formula & system & method & remark & result \\
\hline
reaction IrCp(CO)2* + O* → Ir(CO)2* + cyclo[CH(O)CHCHCHCH]* on Ir(100) & - & harmonic transition-state theory on rev-vdW-DF2 & this method missed its lab check on barriers; a much lower path may exist & log10(k_rev/s⁻¹) at 300 °C, per site at unit coverages 1.1 \\
CpH(ads) → Cp(ads) + H(ads) on Cu(111) & - & harmonic transition-state theory on RPBE//rev-vdW-DF2 & - & log10(k_rev/s⁻¹) at 300 °C, per site at unit coverages 4.4; log10 of the reactive uptake coefficient per gas-surface collision at T = 300 °C -14.9 \\
BHOC(CH3)(CHC(CH3)(O))* → BOC(CH3)(CHC(CH3)(O))* + H* on Rh(100) & - & harmonic transition-state theory on r²SCAN+rVV10//rev-vdW-DF2 & the same calculation in rev-vdW-DF2 missed its lab check on barriers & log10(k_rev/s⁻¹) at 300 °C, per site at unit coverages 4.9 \\
reaction Ta(NH2)Cp(CO)2* → TaCp(CO)2* + NH2* on N-terminated ε-TaN(10-11) & - & harmonic transition-state theory on r²SCAN+rVV10//rev-vdW-DF2 & the same calculation in rev-vdW-DF2 missed its lab check on barriers; a pose with a barely broken bond is lower; further bonds break past the saddle & log10(k_rev/s⁻¹) at 300 °C, per site at unit coverages 2.5 \\
cyclo[CH(SiI)CHCHCHCH](a) → Cp(a) + SiI(a) step on a Mo5Si3(110) slab with Si termination & - & harmonic transition-state theory on RPBE//rev-vdW-DF2 & the barrier may be far too high, as the path may not begin at the reactant's lowest pose & log10(k_rev/s⁻¹) at 300 °C, per site at unit coverages 9.1 \\
reaction Ru(C6H6)(chd)* + O* → Ru(C6H6)* + cyclo[CH(O)CH2CH2CHCHCH]* on Ru(10-11) & chd: 1,3-cyclohexadiene & harmonic transition-state theory on RPBE//rev-vdW-DF2 & an adsorbate's ring lies on the surface, and has nearly left its metal; the path may rise further; only an estimate, as no saddle converged & log10(k_rev/s⁻¹) at 300 °C, per site at unit coverages -7.9 \\
reaction H2* → 2 H* on Al-terminated Al3Ta(110) precovered with 21.5 H per nm² & surface cell area 1.4 nm² & harmonic transition-state theory on rev-vdW-DF2 & this method missed its lab check on clean surfaces' barriers; the layer rearranges into a higher form than its reference, and a lower one may exist; the barrier may be too high, as the path starts above the reactants' lowest state; the layer is metastable; the products may have a lower form, or attract & log10(k_rev/s⁻¹) at 300 °C, per site at unit coverages 7.6 \\
the reaction SiH3Cl* → SiH3* + Cl* on Si-terminated IrSi(011) (axes b < a < c) precovered with 4.4 PF3 per nm² & 1.57 nm² cell & harmonic transition-state theory on rev-vdW-DF2 & this method missed its lab check on clean surfaces' barriers; an adsorbed state may be short-lived; only an estimate, as no saddle converged & log10(k_rev/s⁻¹) at 300 °C, per site at unit coverages 2.5 \\
reaction SiHCl3* → SiHCl2* + Cl* on Ru/Si-terminated CsCl-type RuSi(110) with 2.1 trimethylenemethane (tmm) per nm² preadsorbed & 0.97 nm² cell, tmm: trimethylenemethane & harmonic transition-state theory on optB88-vdW//rev-vdW-DF2 & the same calculation in rev-vdW-DF2 missed its lab check on clean surfaces' barriers & log10(k_rev/s⁻¹) at 300 °C, per site at unit coverages -4.0; log10 of the reactive sticking probability at 300 °C, assuming no blocking by the layer -5.1 \\
reaction MoCp2Cl2* → MoCp2Cl* + Cl* on Mo(110) & - & harmonic transition-state theory on r²SCAN+rVV10//rev-vdW-DF2 & the same calculation in rev-vdW-DF2 missed its lab check on barriers; an adsorbate's ring lies on the surface, and has nearly left its metal; it probably has a faster way to split; further bonds break past the saddle & log10(k_rev/s⁻¹) at 300 °C, per site at unit coverages -19.8 \\
surface reaction SiI3OCH3_ad → SiI2OCH3_ad + I_ad on Si-terminated NbSi2(10-12) in the presence of 11.7 coadsorbed O per nm² & surface cell area 1.53 nm² & harmonic transition-state theory on optB88-vdW//rev-vdW-DF2 & the same calculation in rev-vdW-DF2 missed its lab check on clean surfaces' barriers; the surface itself rearranges; the layer rearranges into a lower form than its reference; the layer rearranges into a higher form than its reference, and a lower one may exist; the layer has a lower arrangement that the search missed; may include a further rebuilding of the surface & log10(k_rev/s⁻¹) at 300 °C, per site at unit coverages -2.3 \\
elementary step SiHCl3* → SiHCl2* + Cl* on the Co/Si-terminated CoSi(100) surface precovered by 1.3 iPr-amd nm⁻² & 1.56 nm² cell, iPr-amd: N,N'-diisopropylacetamidinate & harmonic transition-state theory on RPBE//rev-vdW-DF2 & the saddle is mainly another motion than the bond's breaking & log10(k_rev/s⁻¹) at 300 °C, per site at unit coverages -2.0 \\
SiH2Cl2* → SiH2Cl* + Cl* step on CoSi2(111) with Si termination and 3.4 EtCp per nm² preadsorbed & surface cell area 1.49 nm² & harmonic transition-state theory on r²SCAN+rVV10//rev-vdW-DF2 & the same calculation in rev-vdW-DF2 missed its lab check on clean surfaces' barriers; the layer rearranges into a lower form than its reference; the layer has a lower arrangement that the search missed; only an estimate, as no saddle converged & log10(k_rev/s⁻¹) at 300 °C, per site at unit coverages 0.1 \\
reaction ScCp2* + AlH(CH3)2Cl* → Sc(CH3)Cp2* + AlH(CH3)Cl* on Al/Sc-terminated Al3Sc(111) & - & harmonic transition-state theory on optB88-vdW//rev-vdW-DF2 & the same calculation in rev-vdW-DF2 missed its lab check on barriers; an adsorbate's ring lies on the surface, and has nearly left its metal; only an estimate, as no saddle converged & log10(k_rev/s⁻¹) at 300 °C, per site at unit coverages 5.8 \\
formation of SiH3SiH2SiH2* and HF* from Si3H8* and F* on Si-terminated MoSi2(10-11) (hexagonal phase) & - & harmonic transition-state theory on RPBE//rev-vdW-DF2 & a bond is so stretched that an adsorbate may be little more than its pieces; the surface itself rearranges & log10(k_rev/s⁻¹) at 300 °C, per site at unit coverages 1.5 \\
bond scission in Mo(HBr)NBr2* to give MoNBr2* and HBr* on a β-Mo2N(001) slab terminated by Mo and N atoms & - & harmonic transition-state theory on RPBE//rev-vdW-DF2 & the saddle has no imaginary mode on a rigid slab & log10(k_rev/s⁻¹) at 300 °C, per site at unit coverages 10.2 \\
surface reaction CH2N* → CH2* + N* over η2-CuAl(001) (Al/Cu termination, b < c < a setting) & - & harmonic transition-state theory on optB88-vdW//rev-vdW-DF2 & the same calculation in rev-vdW-DF2 missed its lab check on barriers; a structure isn't fully relaxed; a lower minimum than the products' lies just after the saddle & log10(k_rev/s⁻¹) at 300 °C, per site at unit coverages -2.7 \\
reaction Al(CH3)3* → Al(CH3)2* + CH3* on Al/Ni-terminated NiAl(110) precovered with 5.3 CH3 per nm² & surface cell area 0.94 nm² & harmonic transition-state theory on optB88-vdW//rev-vdW-DF2 & the same calculation in rev-vdW-DF2 missed its lab check on clean surfaces' barriers; the saddle has no imaginary mode on a rigid slab & log10(k_rev/s⁻¹) at 300 °C, per site at unit coverages 9.0 \\
reaction Co(CH3C(CH2)CH3)(tmeda)Cl* → Co(tmeda)Cl* + CH3C(CH2)CH3* on Al/Co-terminated CoAl(110) & tmeda: tetramethylethylenediamine & harmonic transition-state theory on RPBE//rev-vdW-DF2 & - & log10(k_rev/s⁻¹) at 300 °C, per site at unit coverages 1.1 \\
reaction HfCp2N* + H* → HfCpN* + CpH* on Hf/N-terminated HfN(100) & - & harmonic transition-state theory on r²SCAN+rVV10//rev-vdW-DF2 & the same calculation in rev-vdW-DF2 missed its lab check on barriers; the saddle is only one stage's, and another may be higher; the barrier may be far too high, as the path may not begin at the reactant's lowest pose; DFT didn't follow the whole path & log10(k_rev/s⁻¹) at 300 °C, per site at unit coverages -2.2 \\
the reaction SiH3N(C(CH3)(NCH3))(CH3)* → Me-amd* + SiH3* on Ni(111) & Me-amd: N,N'-dimethylacetamidinate & harmonic transition-state theory on RPBE//rev-vdW-DF2 & it probably has a faster way to split; only an estimate, as no saddle converged; a reactant or product has no intact minimum & log10(k_rev/s⁻¹) at 300 °C, per site at unit coverages 1.7 \\
surface reaction SiH4_ad → SiH3_ad + H_ad on Si-terminated Mo3Si(110) in the presence of 7.4 coadsorbed Br per nm² & surface cell area 1.35 nm² & harmonic transition-state theory on r²SCAN+rVV10//rev-vdW-DF2 & the same calculation in rev-vdW-DF2 missed its lab check on clean surfaces' barriers; the layer rearranges into a higher form than its reference, and a lower one may exist; an adsorbed state may be short-lived & log10(k_rev/s⁻¹) at 300 °C, per site at unit coverages 10.0 \\
SiH3CH3* → CH3* + SiH3* on silicon-terminated C54-TiSi2(111) with 4.4 preadsorbed CH3CH(CH3)O/nm² & surface cell area 1.36 nm² & harmonic transition-state theory on r²SCAN+rVV10//rev-vdW-DF2 & the same calculation in rev-vdW-DF2 missed its lab check on clean surfaces' barriers; the surface itself rearranges; the layer rearranges into a higher form than its reference, and a lower one may exist; an adsorbed state may be short-lived; the layer has a lower arrangement that the search missed; counts from the reactant's rearranged layer; the top may be too high, as its layer is in a higher form than the reactant's; the search may have missed a lower arrangement of the layer & log10(k_rev/s⁻¹) at 300 °C, per site at unit coverages 2.3 \\
SiH3Cl* → SiH3* + Cl* on NiSi(111) (Ni/Si-terminated) with 0.6 nm⁻² of preadsorbed 1,4-diisopropyl-1,4-diazabutadiene & 1.54 nm² cell, iPr-dad: 1,4-diisopropyl-1,4-diazabutadiene & harmonic transition-state theory on optB88-vdW//rev-vdW-DF2 & the same calculation in rev-vdW-DF2 missed its lab check on clean surfaces' barriers; the saddle is mainly another motion than the bond's breaking; further bonds break past the saddle & log10(k_rev/s⁻¹) at 300 °C, per site at unit coverages -2.2; log10 of the reactive sticking probability at 300 °C, assuming no blocking by the layer -1.7 \\
I elimination from adsorbed cyclo[C(CH3)(SiI3)CHCHCHCH] to cyclo[C(CH3)(SiI2)CHCHCHCH]* and I* on the ZrSi2(021) surface terminated by Si (axes c < a < b) & - & harmonic transition-state theory on RPBE//rev-vdW-DF2 & - & log10(k_rev/s⁻¹) at 300 °C, per site at unit coverages 1.7; log10 of the reactive uptake coefficient per gas-surface collision at T = 300 °C -15.2 \\
reaction Cu(dmap)2* + H* → Cu(dmap)* + Hdmap* on Al/Cu-terminated θ-CuAl2(101) & Hdmap: 1-dimethylamino-2-propanol, dmap: 1-dimethylamino-2-propoxide & harmonic transition-state theory on RPBE//rev-vdW-DF2 & the barrier may be far too high, as the path may not begin at the reactant's lowest pose; only an estimate, as no saddle converged & log10(k_rev/s⁻¹) at 300 °C, per site at unit coverages 5.5 \\
conversion of surface-bound Al(CH3)2 and PtF6 into surface-bound Al(CH3)2F and PtF5 on Pt(111) & - & harmonic transition-state theory on rev-vdW-DF2 & this method missed its lab check on barriers; a bond is so stretched that an adsorbate may be little more than its pieces; only an estimate, as no saddle converged; a reactant or product has no intact minimum & log10(k_rev/s⁻¹) at 300 °C, per site at unit coverages -1.7 \\
dissociation of adsorbed SiH2Cl2 into adsorbed SiH2Cl and adsorbed Cl on the Si-terminated (011) surface of PtSi (b < a < c setting) precovered with 5.1 F per nm² & surface cell area 1.58 nm² & harmonic transition-state theory on rev-vdW-DF2 & this method missed its lab check on clean surfaces' barriers; the surface itself rearranges; the layer rearranges into a higher form than its reference, and a lower one may exist & log10(k_rev/s⁻¹) at 300 °C, per site at unit coverages 4.5 \\
the reaction SiH3I* → SiH3* + I* on Si-terminated HfSi(210) (axes b < c < a) & - & harmonic transition-state theory on RPBE//rev-vdW-DF2 & it probably has a faster way to split; no saddle was found on the path & log10(k_rev/s⁻¹) at 300 °C, per site at unit coverages 10.6; log10 of the reactive uptake coefficient per gas-surface collision at T = 300 °C 0.0 \\
the reaction AlH(CH3)2* → AlH(CH3)* + CH3* on Al/Ir-terminated IrAl(110) precovered with 9.8 F per nm² & 1.02 nm² cell & harmonic transition-state theory on rev-vdW-DF2 & this method missed its lab check on clean surfaces' barriers; the surface itself rearranges; the layer rearranges into a higher form than its reference, and a lower one may exist; an adsorbed state may be short-lived; the layer has a lower arrangement that the search missed; the saddle has no imaginary mode on a rigid slab; the search may have missed a lower arrangement of the layer; may include a further rebuilding of the surface & log10(k_rev/s⁻¹) at 300 °C, per site at unit coverages 7.1 \\
the reaction AlBrCl3* → AlCl3* + Br* on Al-terminated D023-ZrAl3(110) & - & harmonic transition-state theory on rev-vdW-DF2 & this method missed its lab check on barriers; no saddle, as the path falls straight to the products; a reactant or product has no intact minimum & log10(k_rev/s⁻¹) at 300 °C, per site at unit coverages 7.7 \\